Computed values

At the r2SCAN+SOC level, an I substitutional on Te in iridium gold telluride (Ir2AuTe4) in Fd-3m (substituted fraction x = 1/32) shows an average DOS within approximately ±0.4 eV of the Fermi level of 0.298 states/eV per atom.